Relaxed structures from a DFT study of these cases:
- C on Si's site with added H near the interface of SiO2 on the polar faces of 4H-SiC
- C on Si's site near the interface of SiO2 on the polar faces of 4H-SiC

They can include metastable forms and reference structures, such as a clean host or a free molecule. Learned potentials proposed many of the starting structures, and made any amorphous part.

A periodic cell (C92H9O63Si119, charge +3), relaxed in r2SCAN:
283
Lattice="11.0972 0 0 -0.4268 11.089 0 -0.8096 0.6209 25.9901" pbc="T T T"
O 9.673 5.664 0.371
C 4.167 4.654 0.485
C 6.219 6.979 0.535
C 8.189 8.98 0.541
C 4.977 1.658 0.626
C 3.217 7.621 0.584
C 10.859 0.034 0.719
C 8 1.037 0.712
C 1.954 2.34 0.737
C 7.152 3.945 0.7
C 1.122 5.23 0.748
C 0.167 8.207 0.732
C 5.315 9.845 0.745
C 2.342 10.522 0.707
C 10.108 2.969 0.791
C 7.478 7.702 0.993
Si 3.685 2.905 1.234
Si 5.852 5.183 1.245
Si 2.863 5.837 1.173
Si 7.031 10.34 1.239
Si 6.652 2.198 1.32
Si 8.864 4.236 1.311
Si -0.107 6.495 1.349
Si 4.894 8.125 1.297
Si 1.914 8.786 1.309
Si 9.963 9.414 1.331
Si 4.053 11.056 1.343
Si 1.488 0.618 1.352
Si 0.7 3.516 1.407
Si 9.68 1.297 1.491
C 7.906 7.308 2.14
C 3.669 2.892 3.145
C 2.816 5.828 3.108
C 1.503 0.639 3.225
C 6.644 2.15 3.195
C 8.813 4.364 3.175
C 5.809 5.125 3.154
C -0.207 6.522 3.196
C 4.934 8.06 3.182
C 1.934 8.779 3.188
C 10.015 9.468 3.22
C 7.074 10.284 3.16
C 4.067 11.027 3.212
C 9.647 1.349 3.312
C 0.677 3.574 3.261
C 7.924 7.312 3.47
Si 6.205 0.424 3.845
Si 3.22 1.165 3.85
Si 5.355 3.381 3.828
Si 2.395 4.109 3.829
Si 4.505 6.335 3.824
Si 1.548 7.045 3.819
Si 3.637 9.296 3.849
Si 0.255 1.862 3.922
Si 8.351 2.603 3.86
Si 10.508 4.806 3.886
Si 7.492 5.487 3.911
Si 6.577 8.611 3.918
Si 0.652 10.005 3.86
Si 8.759 10.72 3.901
Si 9.718 7.78 3.955
C 6.203 0.41 5.73
C 3.214 1.16 5.741
C 8.337 2.626 5.736
C 5.348 3.374 5.72
C 2.38 4.112 5.723
C 4.493 6.334 5.717
C 1.516 7.052 5.711
C 3.634 9.289 5.736
C 0.647 10.013 5.748
C 0.235 1.877 5.782
C 10.478 4.834 5.75
C 7.479 5.569 5.761
C 9.634 7.79 5.792
C 6.605 8.569 5.773
C 8.752 10.733 5.77
Si 1.514 0.652 6.406
Si 9.613 1.38 6.388
Si 6.619 2.131 6.372
Si 3.647 2.878 6.388
Si 0.678 3.609 6.386
Si 8.773 4.338 6.391
Si 5.752 5.095 6.379
Si 2.795 5.829 6.382
Si -0.174 6.551 6.394
Si 7.893 7.318 6.39
Si 4.9 8.057 6.398
Si 1.932 8.782 6.383
Si 10.046 9.528 6.419
Si 7.042 10.28 6.423
Si 4.066 11.015 6.389
C 6.609 2.119 8.248
C 8.759 4.345 8.249
C 5.75 5.102 8.245
C 7.886 7.322 8.245
C 1.504 0.656 8.283
C 9.6 1.382 8.251
C 3.641 2.875 8.277
C 0.67 3.616 8.253
C 2.783 5.832 8.271
C -0.185 6.566 8.251
C 4.904 8.054 8.274
C 1.929 8.783 8.266
C 10.035 9.526 8.285
C 7.037 10.277 8.295
C 4.06 11.01 8.276
Si 9.187 6.103 8.845
Si 7.897 0.913 8.93
Si 4.907 1.642 8.945
Si 1.936 2.388 8.93
Si 10.066 3.094 8.863
Si 7.015 3.847 8.85
Si 4.055 4.598 8.929
Si 1.08 5.332 8.925
Si 6.183 6.822 8.908
Si 3.207 7.555 8.931
Si 0.222 8.291 8.914
Si 8.318 9.04 8.922
Si 5.329 9.776 8.938
Si 2.355 10.511 8.92
Si -0.64 11.259 8.919
C 10.067 3.087 10.716
C 7 3.839 10.695
C 9.178 6.111 10.685
C 7.893 0.916 10.832
C 1.925 2.399 10.829
C 4.053 4.6 10.829
C 1.068 5.334 10.825
C 6.181 6.821 10.797
C 3.206 7.558 10.829
C 0.209 8.287 10.796
C 8.309 9.038 10.808
C 5.323 9.775 10.835
C 2.342 10.513 10.803
C -0.653 11.267 10.802
C 4.897 1.641 10.869
Si 8.747 4.345 11.121
Si 1.488 0.666 11.42
Si 5.785 5.083 11.411
Si -0.242 6.553 11.416
Si 7.896 7.292 11.412
Si 1.911 8.79 11.434
Si 10.027 9.535 11.413
Si 9.6 1.418 11.467
Si 6.62 2.155 11.469
Si 3.616 2.89 11.513
Si 0.62 3.613 11.468
Si 2.779 5.834 11.472
Si 4.914 8.051 11.484
Si 7.031 10.274 11.462
Si 4.033 10.989 11.494
C 8.746 4.332 12.843
C 1.484 0.67 13.275
C 5.823 5.072 13.292
C -0.277 6.528 13.315
C 7.908 7.265 13.307
C 1.885 8.788 13.306
C 10.021 9.551 13.278
C 9.59 1.446 13.435
C 6.626 2.168 13.401
C 0.573 3.619 13.413
C 2.791 5.849 13.375
C 4.925 8.046 13.427
C 7.023 10.276 13.351
C 4.021 10.972 13.413
C 3.59 2.91 13.474
Si 7.645 5.43 13.822
Si 8.363 2.871 13.9
Si 10.205 4.785 13.869
Si 4.558 6.289 13.949
Si 1.428 7.064 13.914
Si 9.603 7.81 13.874
Si 0.622 10.037 13.896
Si 8.736 10.774 13.947
Si 6.165 0.423 13.988
Si 3.166 1.138 13.983
Si 0.228 1.87 13.994
Si 5.353 3.403 13.983
Si 6.667 8.521 13.989
Si 2.252 4.184 14.055
Si 3.559 9.207 14.051
C 8.731 4.398 15.168
H 1.267 7.141 15.361
O 9.542 7.951 15.506
O 0.663 10.206 15.543
O 5.998 0.445 15.607
O 2.946 1.021 15.62
O 5.502 3.608 15.619
O 4.776 6.148 15.584
O 6.987 8.569 15.625
O 8.738 10.526 15.582
O 0.415 1.663 15.657
O 1.986 4.462 15.672
O 3.323 8.929 15.672
Si 1.506 0.546 16.221
Si 8.489 9.015 16.151
H 8.714 4.445 16.254
Si 5.163 4.892 16.546
H 10.369 1.77 17.054
Si 2.381 5.108 17.112
O 2.443 6.722 17.119
Si 3.021 8.237 17.12
Si 6.161 0.787 17.16
O 7.377 1.84 17.298
O 3.857 4.528 17.44
O 6.242 5.27 17.688
O 8.739 8.976 17.728
O 4.831 1.475 17.823
O 1.141 11.499 17.835
O 9.965 1.561 17.91
O 4.439 8.249 17.89
O 6.024 10.453 17.908
O 1.958 9.064 18.035
Si 8.561 2.187 18.338
O 1.458 4.577 18.339
O 8.688 3.795 18.554
O 8.924 6.493 18.716
Si 5.551 9.101 18.66
Si 8.347 7.991 18.939
Si 1.36 10.285 18.896
O 6.732 8.075 19.037
Si 4.502 2.274 19.196
Si 5.844 5.065 19.281
O 2.946 2.654 19.397
O 5.463 3.506 19.499
Si 8.657 5.1 19.509
O 8.11 1.444 19.718
Si 1.796 3.745 19.692
H 4.782 5.956 19.741
O 0.006 9.977 19.715
O 4.906 9.611 20.079
O 2.433 10.627 20.112
O 0.451 3.004 20.231
O 7.187 5.274 20.167
O 8.955 8.578 20.313
O 4.884 1.196 20.374
Si 3.956 10.788 20.556
O 9.737 4.889 20.7
Si 9.996 9.675 20.847
O 2.253 4.752 20.924
Si 8.614 1.174 21.203
Si -0.604 3.597 21.317
O 9.181 10.997 21.314
O 9.404 2.483 21.738
O 0.708 6.646 21.974
O 7.246 0.92 22.106
O -0.42 9.033 22.186
Si 1.481 5.244 22.262
O 4.285 10.725 22.27
O 0.297 4.15 22.582
H 3.602 10.429 22.937
Si -0.007 7.696 22.954
Si 5.618 11.579 23.048
O 2.452 5.536 23.546
O 9.754 7.05 23.732
O 5.234 1.558 23.881
O 1.096 8.014 24.11
O 3.955 8.211 24.135
O 6.088 10.507 24.127
O 4.091 3.708 24.167
O 5.064 5.988 24.216
O 6.795 8.143 24.182
O 2.473 10.144 24.236
O 8.68 10.436 24.243
O 2.639 1.58 24.341
O 9.834 2.061 24.296
O 8.761 4.552 24.272
O 0.022 11.196 24.296
Si 3.664 5.185 24.561
Si 5.347 7.513 24.657
Si 2.475 8.565 24.727
Si 7.329 9.639 24.676
Si 4.067 2.238 24.753
Si 9.611 5.842 24.786
Si 9.656 11.627 24.835
Si 1.52 11.313 24.863
Si 8.847 3.095 25.06
O 7.504 2.1 25.3
O 0.038 5.579 25.311
H 1.044 3.004 25.634
H 6.328 4.52 25.596
H -0.627 8.835 25.628
H 4.481 10.475 25.643

A periodic cell (C92H9O63Si119, charge +3), relaxed in r2SCAN:
283
Lattice="11.0972 0 0 -0.4268 11.089 0 -0.8096 0.6209 25.9901" pbc="T T T"
O 9.666 5.676 0.371
C 4.157 4.661 0.487
C 6.207 6.992 0.531
C 8.182 8.989 0.548
C 4.974 1.663 0.617
C 3.214 7.624 0.583
C 10.847 0.046 0.723
C 7.989 1.048 0.715
C 1.944 2.35 0.74
C 7.143 3.957 0.7
C 1.113 5.239 0.749
C 0.162 8.218 0.731
C 5.305 9.855 0.748
C 2.328 10.541 0.718
C 10.096 2.98 0.792
C 7.467 7.71 0.993
Si 3.678 2.909 1.23
Si 5.842 5.193 1.244
Si 2.855 5.845 1.174
Si 7.02 10.35 1.241
Si 6.642 2.208 1.321
Si 8.855 4.248 1.313
Si -0.114 6.506 1.348
Si 4.885 8.136 1.3
Si 1.909 8.799 1.308
Si 9.957 9.425 1.333
Si 4.042 11.066 1.344
Si 1.477 0.63 1.36
Si 0.691 3.526 1.408
Si 9.67 1.308 1.492
C 7.897 7.316 2.14
C 3.662 2.898 3.144
C 2.809 5.835 3.109
C 1.494 0.649 3.232
C 6.636 2.16 3.196
C 8.805 4.373 3.176
C 5.802 5.135 3.154
C -0.213 6.531 3.196
C 4.927 8.068 3.183
C 1.929 8.786 3.187
C 10.009 9.477 3.222
C 7.066 10.293 3.162
C 4.06 11.037 3.213
C 9.639 1.358 3.314
C 0.669 3.582 3.262
C 7.918 7.321 3.47
Si 6.197 0.433 3.846
Si 5.348 3.389 3.827
Si 2.388 4.115 3.828
Si 4.498 6.343 3.825
Si 1.542 7.053 3.819
Si 3.631 9.304 3.85
Si 3.212 1.173 3.851
Si 0.246 1.871 3.925
Si 8.344 2.611 3.861
Si 10.502 4.815 3.886
Si 7.485 5.496 3.911
Si 6.571 8.619 3.919
Si 0.646 10.013 3.862
Si 8.752 10.729 3.902
Si 9.712 7.788 3.955
C 6.197 0.417 5.731
C 3.209 1.167 5.742
C 8.331 2.632 5.737
C 5.343 3.381 5.72
C 2.375 4.117 5.723
C 4.488 6.341 5.717
C 1.511 7.058 5.711
C 3.628 9.295 5.737
C 0.642 10.019 5.75
C 0.228 1.884 5.785
C 10.472 4.841 5.751
C 7.473 5.576 5.761
C 9.629 7.796 5.793
C 6.599 8.575 5.774
C 8.747 10.74 5.771
Si 1.509 0.659 6.406
Si 9.607 1.387 6.389
Si 6.614 2.138 6.373
Si 3.641 2.884 6.389
Si 0.672 3.615 6.387
Si 8.767 4.344 6.392
Si 5.747 5.101 6.379
Si 2.789 5.835 6.382
Si -0.179 6.557 6.395
Si 7.888 7.325 6.39
Si 4.895 8.063 6.398
Si 1.927 8.788 6.384
Si 10.041 9.534 6.42
Si 7.036 10.287 6.423
Si 4.06 11.021 6.389
C 6.604 2.124 8.248
C 8.755 4.35 8.25
C 5.746 5.106 8.246
C 7.882 7.327 8.245
C 1.5 0.661 8.284
C 9.595 1.387 8.252
C 3.637 2.879 8.277
C 0.666 3.62 8.254
C 2.779 5.837 8.271
C -0.189 6.571 8.252
C 4.9 8.058 8.275
C 1.925 8.787 8.267
C 10.031 9.53 8.286
C 7.033 10.281 8.296
C 4.055 11.014 8.277
Si 9.183 6.107 8.845
Si 7.893 0.917 8.931
Si 4.903 1.646 8.945
Si 1.932 2.392 8.931
Si 10.062 3.098 8.864
Si 7.011 3.851 8.851
Si 4.051 4.601 8.929
Si 1.076 5.336 8.925
Si 6.179 6.826 8.909
Si 3.203 7.558 8.931
Si 0.218 8.295 8.914
Si 8.314 9.045 8.923
Si 5.325 9.78 8.939
Si 2.351 10.515 8.92
Si -0.644 11.263 8.92
C 10.064 3.089 10.716
C 6.997 3.842 10.695
C 9.175 6.113 10.685
C 7.89 0.918 10.833
C 1.922 2.402 10.83
C 4.051 4.602 10.83
C 1.066 5.336 10.825
C 6.178 6.823 10.797
C 3.204 7.56 10.829
C 0.205 8.289 10.796
C 8.306 9.04 10.809
C 5.321 9.777 10.835
C 2.339 10.515 10.803
C -0.656 11.269 10.803
C 4.894 1.643 10.869
Si 8.744 4.348 11.121
Si 1.485 0.668 11.421
Si 5.783 5.085 11.411
Si -0.245 6.555 11.415
Si 7.893 7.293 11.412
Si 1.907 8.792 11.433
Si 10.024 9.537 11.412
Si 9.598 1.42 11.468
Si 6.617 2.157 11.469
Si 3.613 2.892 11.512
Si 0.617 3.615 11.469
Si 2.776 5.836 11.473
Si 4.912 8.052 11.484
Si 7.029 10.276 11.463
Si 4.031 10.991 11.493
C 8.745 4.332 12.843
C 1.482 0.67 13.276
C 5.822 5.072 13.292
C -0.279 6.528 13.314
C 7.907 7.265 13.306
C 1.883 8.788 13.303
C 10.02 9.552 13.278
C 9.589 1.446 13.437
C 6.625 2.168 13.401
C 0.572 3.619 13.415
C 2.79 5.849 13.376
C 4.924 8.045 13.426
C 7.022 10.276 13.353
C 4.02 10.971 13.412
C 3.589 2.909 13.472
Si 7.644 5.431 13.822
Si 8.362 2.872 13.901
Si 10.203 4.786 13.87
Si 4.558 6.287 13.95
Si 1.426 7.064 13.913
Si 9.603 7.81 13.871
Si 0.621 10.037 13.896
Si 8.734 10.774 13.948
Si 6.162 0.423 13.988
Si 3.165 1.138 13.983
Si 0.227 1.869 13.997
Si 5.351 3.402 13.982
Si 6.666 8.521 13.989
Si 3.558 9.206 14.045
Si 2.253 4.182 14.055
C 8.729 4.399 15.168
H 1.264 7.141 15.36
O 9.544 7.95 15.503
O 0.666 10.203 15.543
O 5.988 0.446 15.608
O 2.95 1.02 15.62
O 5.5 3.601 15.619
O 4.78 6.143 15.585
O 6.99 8.566 15.626
O 8.739 10.525 15.583
O 0.418 1.659 15.66
O 1.995 4.451 15.675
O 3.319 8.924 15.665
Si 8.493 9.014 16.15
Si 1.511 0.542 16.222
H 8.713 4.445 16.254
Si 5.169 4.887 16.547
H 10.375 1.752 17.055
Si 2.388 5.096 17.114
O 2.437 6.711 17.115
Si 3.034 8.219 17.108
Si 6.173 0.763 17.163
O 7.381 1.825 17.3
O 3.867 4.526 17.446
O 6.254 5.254 17.687
O 8.752 8.97 17.726
O 4.472 8.201 17.84
O 1.152 11.489 17.836
O 4.848 1.424 17.867
O 9.969 1.538 17.91
O 6.054 10.419 17.882
O 1.998 9.059 18.042
Si 8.569 2.172 18.337
O 1.474 4.558 18.343
O 8.703 3.781 18.543
Si 5.57 9.062 18.618
O 8.948 6.48 18.705
Si 8.367 7.976 18.933
Si 1.381 10.275 18.896
O 6.751 8.048 19.025
Si 4.529 2.248 19.23
Si 5.867 5.042 19.282
O 2.978 2.645 19.418
O 5.5 3.478 19.502
Si 8.681 5.087 19.497
O 8.115 1.437 19.72
Si 1.82 3.733 19.698
O 0.028 9.955 19.71
H 4.8 5.923 19.752
O 4.89 9.57 20.018
O 2.452 10.627 20.111
O 0.479 2.985 20.233
O 7.212 5.261 20.16
O 8.972 8.563 20.308
O 4.9 1.178 20.428
Si 3.981 10.757 20.541
O 9.764 4.875 20.683
Si 10.013 9.663 20.841
O 2.266 4.75 20.927
Si 8.638 1.168 21.201
Si -0.581 3.586 21.31
O 9.197 10.986 21.3
O 9.43 2.474 21.73
O 0.708 6.639 21.966
O 7.286 0.933 22.127
O -0.408 9.029 22.186
O 4.4 10.63 22.236
Si 1.484 5.24 22.26
O 0.307 4.142 22.58
H 4.154 9.84 22.765
Si 0 7.689 22.952
Si 5.639 11.594 23.041
O 2.445 5.531 23.549
O 9.755 7.052 23.728
O 5.199 1.57 23.812
O 1.109 7.988 24.105
O 3.969 8.296 24.099
O 4.114 3.724 24.178
O 5.029 6.029 24.21
O 6.781 8.171 24.175
O 8.674 10.448 24.246
O 6.086 10.542 24.153
O 9.807 2.075 24.297
O 8.745 4.566 24.273
O 2.424 10.153 24.283
O 0.006 11.228 24.299
O 2.618 1.609 24.353
Si 3.655 5.192 24.568
Si 4.061 2.242 24.735
Si 5.334 7.546 24.655
Si 2.463 8.592 24.729
Si 7.325 9.658 24.686
Si 9.604 5.85 24.787
Si 9.644 11.646 24.84
Si 1.503 11.335 24.871
Si 8.825 3.11 25.062
O 7.477 2.119 25.3
O 0.029 5.582 25.314
H 1.032 3.009 25.637
H 6.318 4.531 25.596
H -0.634 8.847 25.626
H 4.462 10.488 25.646

A periodic cell (C92H9O63Si119, charge +2, net moment 1 μB), relaxed in r2SCAN:
283
Lattice="11.0972 0 0 -0.4268 11.089 0 -0.8096 0.6209 25.9901" pbc="T T T"
O 9.664 5.646 0.342
C 4.161 4.672 0.501
C 8.171 9 0.489
C 4.971 1.667 0.629
C 6.256 7.012 0.571
C 3.215 7.629 0.592
C 10.85 0.029 0.723
C 7.994 1.042 0.711
C 1.948 2.35 0.744
C 7.144 3.951 0.708
C 0.16 8.215 0.736
C 5.309 9.855 0.745
C 2.336 10.529 0.711
C 10.101 2.973 0.796
C 1.097 5.251 0.769
C 7.544 7.709 0.999
Si 3.68 2.916 1.242
Si 2.847 5.849 1.187
Si 7.032 10.338 1.227
Si 6.65 2.204 1.322
Si 8.855 4.246 1.319
Si 5.865 5.212 1.263
Si 4.904 8.131 1.305
Si 1.902 8.789 1.314
Si 9.926 9.392 1.338
Si 4.047 11.06 1.344
Si 1.476 0.621 1.355
Si 0.691 3.528 1.414
Si -0.168 6.518 1.371
Si 9.676 1.296 1.491
C 8.214 7.326 2.068
C 2.811 5.829 3.119
C 1.501 0.638 3.23
C 6.643 2.143 3.198
C 3.666 2.89 3.152
C 8.807 4.359 3.185
C 5.803 5.117 3.163
C -0.205 6.527 3.224
C 4.93 8.058 3.184
C 1.932 8.778 3.193
C 10.015 9.471 3.23
C 7.078 10.269 3.151
C 4.066 11.025 3.213
C 9.644 1.347 3.315
C 0.673 3.574 3.27
C 7.938 7.258 3.455
Si 6.211 0.408 3.837
Si 3.218 1.162 3.848
Si 5.356 3.38 3.826
Si 2.391 4.109 3.83
Si 4.506 6.331 3.822
Si 1.537 7.043 3.824
Si 3.64 9.289 3.846
Si 0.251 1.861 3.921
Si 8.351 2.606 3.858
Si 10.501 4.812 3.891
Si 7.49 5.523 3.911
Si 6.62 8.553 3.879
Si 0.641 9.999 3.859
Si 8.76 10.711 3.896
Si 9.662 7.773 3.956
C 6.207 0.399 5.728
C 3.216 1.155 5.743
C 8.339 2.617 5.739
C 5.349 3.366 5.723
C 2.381 4.107 5.729
C 4.498 6.326 5.72
C 1.523 7.048 5.72
C 3.639 9.282 5.737
C 0.236 1.873 5.785
C 10.477 4.83 5.76
C 7.48 5.551 5.776
C 9.647 7.788 5.812
C 6.618 8.55 5.756
C 0.652 10.009 5.753
C 8.756 10.726 5.771
Si 1.515 0.646 6.402
Si 9.613 1.372 6.383
Si 6.622 2.122 6.366
Si 3.649 2.873 6.385
Si 0.676 3.606 6.385
Si 8.769 4.332 6.393
Si 5.761 5.087 6.378
Si 2.799 5.826 6.38
Si -0.172 6.553 6.395
Si 7.905 7.304 6.382
Si 4.913 8.049 6.384
Si 1.936 8.777 6.38
Si 10.05 9.516 6.419
Si 7.046 10.262 6.407
Si 4.07 11.007 6.382
C 6.611 2.112 8.248
C 7.889 7.314 8.248
C 1.506 0.651 8.286
C 9.602 1.375 8.253
C 3.643 2.869 8.279
C 0.672 3.61 8.257
C 8.763 4.336 8.257
C 5.751 5.094 8.251
C 2.786 5.826 8.275
C -0.18 6.559 8.259
C 4.909 8.047 8.271
C 1.932 8.778 8.269
C 10.039 9.523 8.292
C 7.04 10.267 8.29
C 4.062 11.003 8.276
Si 7.018 3.84 8.848
Si 9.19 6.096 8.844
Si 7.899 0.904 8.923
Si 4.91 1.635 8.94
Si 1.938 2.382 8.928
Si 10.067 3.088 8.862
Si 4.058 4.591 8.927
Si 1.082 5.327 8.924
Si 6.187 6.815 8.904
Si 3.211 7.549 8.925
Si 0.224 8.284 8.913
Si 8.321 9.032 8.917
Si 5.332 9.769 8.931
Si 2.357 10.505 8.916
Si -0.638 11.252 8.918
C 10.069 3.081 10.719
C 7.001 3.833 10.697
C 9.18 6.105 10.689
C 7.894 0.909 10.831
C 1.927 2.394 10.831
C 4.055 4.594 10.833
C 1.071 5.328 10.829
C 6.183 6.815 10.799
C 3.209 7.552 10.829
C 0.211 8.281 10.8
C 8.31 9.032 10.809
C 5.325 9.769 10.834
C 2.345 10.508 10.804
C -0.65 11.261 10.805
C 4.899 1.635 10.87
Si 8.749 4.339 11.119
Si 1.49 0.661 11.418
Si 5.787 5.078 11.408
Si -0.24 6.547 11.415
Si 7.898 7.286 11.409
Si 1.913 8.785 11.431
Si 10.028 9.529 11.41
Si 9.602 1.412 11.463
Si 6.622 2.149 11.466
Si 3.617 2.884 11.51
Si 0.622 3.607 11.466
Si 2.781 5.828 11.47
Si 4.916 8.046 11.48
Si 7.033 10.268 11.458
Si 4.036 10.984 11.49
C 8.748 4.326 12.843
C 1.485 0.664 13.276
C 5.824 5.068 13.293
C -0.276 6.523 13.318
C 7.909 7.26 13.308
C 1.886 8.784 13.306
C 10.022 9.546 13.279
C 9.59 1.44 13.435
C 6.627 2.163 13.403
C 0.575 3.614 13.415
C 2.792 5.845 13.376
C 4.925 8.041 13.427
C 7.024 10.271 13.351
C 4.023 10.967 13.414
C 3.591 2.905 13.476
Si 7.646 5.426 13.821
Si 8.365 2.866 13.899
Si 10.206 4.78 13.868
Si 4.559 6.285 13.947
Si 1.43 7.06 13.913
Si 9.604 7.805 13.874
Si 0.622 10.032 13.894
Si 8.736 10.769 13.945
Si 6.167 0.418 13.986
Si 3.167 1.133 13.982
Si 0.228 1.865 13.99
Si 5.354 3.399 13.982
Si 6.667 8.516 13.986
Si 3.56 9.203 14.048
Si 2.253 4.179 14.054
C 8.733 4.393 15.168
H 1.27 7.139 15.36
O 9.54 7.947 15.508
O 0.662 10.201 15.543
O 6.002 0.437 15.608
O 2.946 1.014 15.62
O 5.502 3.605 15.62
O 4.776 6.146 15.584
O 6.985 8.566 15.625
O 8.738 10.522 15.582
O 0.415 1.659 15.655
O 1.987 4.46 15.674
O 3.323 8.93 15.674
Si 8.486 9.012 16.149
Si 1.504 0.541 16.218
H 8.716 4.44 16.254
Si 5.163 4.89 16.544
H 10.367 1.775 17.038
Si 2.381 5.108 17.111
O 2.445 6.723 17.12
Si 3.017 8.239 17.12
Si 6.158 0.792 17.158
O 7.377 1.842 17.296
O 3.858 4.528 17.44
O 6.241 5.272 17.688
O 8.73 8.977 17.728
O 4.827 1.49 17.808
O 1.135 11.497 17.833
O 9.967 1.575 17.898
O 4.433 8.256 17.894
O 6.011 10.463 17.921
O 1.949 9.063 18.034
Si 8.563 2.195 18.333
O 1.458 4.585 18.341
O 8.686 3.804 18.547
O 8.915 6.498 18.717
Si 5.54 9.108 18.67
Si 8.338 7.996 18.942
Si 1.348 10.283 18.895
O 6.724 8.083 19.042
Si 4.498 2.278 19.187
Si 5.843 5.066 19.281
O 2.943 2.662 19.393
O 5.462 3.507 19.496
Si 8.656 5.104 19.51
O 8.117 1.455 19.712
Si 1.796 3.755 19.697
H 4.781 5.957 19.74
O -0.007 9.977 19.712
O 4.888 9.611 20.087
O 2.419 10.631 20.108
O 0.452 3.013 20.231
O 7.185 5.274 20.166
O 8.948 8.58 20.314
O 4.879 1.193 20.353
Si 3.939 10.792 20.563
O 9.737 4.893 20.697
O 2.257 4.761 20.926
Si 9.988 9.677 20.854
Si 8.609 1.184 21.203
Si -0.6 3.606 21.324
O 9.167 11 21.305
O 9.408 2.489 21.734
O 0.712 6.655 21.97
O 7.226 0.952 22.084
O -0.423 9.033 22.183
Si 1.489 5.258 22.27
O 4.251 10.757 22.267
O 0.305 4.16 22.58
H 3.581 10.447 22.946
Si -0.006 7.698 22.961
Si 5.601 11.613 23.035
O 2.459 5.554 23.547
O 9.759 7.04 23.723
O 5.225 1.596 23.865
O 1.101 8.024 24.105
O 3.953 8.225 24.147
O 6.068 10.521 24.082
O 4.073 3.728 24.178
O 5.061 6.011 24.25
O 6.779 8.166 24.162
O 2.468 10.154 24.235
O 8.668 10.462 24.206
O 2.636 1.586 24.342
O 9.837 2.066 24.298
O 8.777 4.545 24.259
O 0.017 11.202 24.297
Si 3.661 5.208 24.587
Si 5.348 7.541 24.694
Si 2.475 8.576 24.74
Si 7.313 9.668 24.65
Si 4.058 2.256 24.76
Si 9.615 5.839 24.792
Si 9.649 11.63 24.842
Si 1.513 11.32 24.871
Si 8.85 3.099 25.066
O 7.503 2.108 25.296
O 0.041 5.595 25.322
H 1.037 3.015 25.642
H 6.323 4.532 25.604
H -0.637 8.836 25.631
H 4.473 10.478 25.643
